PBEsol gives zinc-blende BeTe a Poisson's ratio νH in the Hill approximation of 0.225, a polycrystalline longitudinal elastic wave velocity vl of 4.724 km s⁻¹, a vt (polycrystal) of 2.816 km s⁻¹ and an elastic Debye temperature θD of 330.7 K.
PBE predicts that face-centered cubic Rh (remark: doubtful) has a Poisson's ratio νH in the Hill approximation of 0.252 and a polycrystalline longitudinal elastic wave velocity vl of 6.190 km s⁻¹. When it is measured, the Poisson's ratio is 0.27 and the longitudinal speed of sound is 6 km/s.
PBEsol gives IrO2 (space group Pa-3) a Poisson's ratio νH in the Hill approximation of 0.297, a polycrystalline longitudinal elastic wave velocity vl of 6.412 km s⁻¹, a vt (polycrystal) of 3.443 km s⁻¹ and an elastic Debye temperature θD of 538.9 K.
PBEsol predicts that Heusler Ru2HfSn has a Poisson's ratio νH in the Hill approximation of 0.275, a polycrystalline longitudinal elastic wave velocity vl of 5.429 km s⁻¹, a vt (polycrystal) of 3.026 km s⁻¹ and an elastic Debye temperature θD of 397.1 K.
PBE gives NaKO (space group F-43m, #216) a Poisson's ratio νH in the Hill approximation of 0.388.
r2SCAN gives cubic perovskite RbMnF3 (remark: not the ground state) a Poisson's ratio νH in the Hill approximation of 0.297, a polycrystalline longitudinal elastic wave velocity vl of 5.266 km s⁻¹, a vt (polycrystal) of 2.829 km s⁻¹ and an elastic Debye temperature θD of 380.0 K. Measurements on RbMnF3 (Pm-3m) find a Poisson's ratio of 0.283 (cubic perovskite, 295 K, Hill average of single-crystal elastic constants, ultrasonic pulse), a longitudinal speed of sound of 5.115 km/s (perovskite, 300 K, Hill average of measured single-crystal constants, ultrasonic pulse), a transverse speed of sound of 2.811 km/s (cubic perovskite, 295 K, Hill average of single-crystal elastic constants, ultrasonic pulse) and a Debye temperature of 376.7 K (perovskite, 300 K, from elastic constants, Hill average of measured single-crystal constants, ultrasonic pulse).
r2SCAN predicts that Sn (space group Pm-3m, #221) has a Poisson's ratio νH in the Hill approximation of 0.347. Experiment gives Sn (I41/amd) a Poisson's ratio of 0.33 (293 K, annealed).
PBE gives zinc-blende BP (space group F-43m) a Poisson's ratio νH in the Hill approximation of 0.126, a Vickers hardness (empirical model) of 24.42 GPa, a polycrystalline longitudinal elastic wave velocity vl of 11.33 km s⁻¹, a vt (polycrystal) of 7.410 km s⁻¹ and an elastic Debye temperature θD of 1062 K. Experimentally, it has a Poisson's ratio of 0.19, a Knoop hardness of 3200 kgf/mm², or 31.38 GPa (cubic, 298 K) and a Debye temperature of 985 K.
PBEsol gives cubic BaTiO3 (space group Pm-3m, #221) a Poisson's ratio νH in the Hill approximation of 0.234, a polycrystalline longitudinal elastic wave velocity vl of 7.362 km s⁻¹, a vt (polycrystal) of 4.341 km s⁻¹ and an elastic Debye temperature θD of 616.5 K. Experiment gives BaTiO3 (P4mm) a Poisson's ratio of 0.3 (ceramic, approximate value), a longitudinal speed of sound of 5.5 km/s (sample density 5.6 g/cm3) and a transverse speed of sound of 3160 m/s (298 K, poled ceramic, constant D).
RPBE predicts that Ag (space group Fm-3m, #225) has a Poisson's ratio νH in the Hill approximation of 0.359, a polycrystalline longitudinal elastic wave velocity vl of 3.537 km s⁻¹, a vt (polycrystal) of 1.658 km s⁻¹ and an elastic Debye temperature θD of 210.1 K. When it is measured, the Poisson's ratio is 0.367 (293 K, isotropic aggregate), the longitudinal speed of sound is 3.6 km/s (approximate), the transverse speed of sound is 1590 m/s (from measured elastic properties) and the Debye temperature is 225 K (fcc, bulk value).
PBEsol predicts that antiperovskite La3InN (space group Pm-3m, #221) has a Poisson's ratio νH in the Hill approximation of 0.240, a polycrystalline longitudinal elastic wave velocity vl of 4.471 km s⁻¹, a vt (polycrystal) of 2.615 km s⁻¹ and an elastic Debye temperature θD of 289.9 K.
PBE gives vacancy-ordered double perovskite Cs2WCl6 a Poisson's ratio νH in the Hill approximation of 0.291, a polycrystalline longitudinal elastic wave velocity vl of 1.942 km s⁻¹, a vt (polycrystal) of 1.054 km s⁻¹ and an elastic Debye temperature θD of 109.4 K.